Calculated properties

Formula & System & Method & Remark & Share of the assigned vibration in the band [%] \\
\hline
α-cristobalite SiO2(101) with 4.9 single silanols per nm² & band of the skeletal bend at CH bonded to two C and Ru (mixed with the antisymmetric Ru-C stretch of CH bonded to two C and Ru; the higher in wavenumber of 2 such; one mode per cell) at the reacting site after the step Ru(chd)(CO)3 → Ru(chd)(CO)2* + CO (chd = 1,3-cyclohexadiene), 1.6 nm² cell & r²SCAN+rVV10 & the product may have lower forms & 59 \\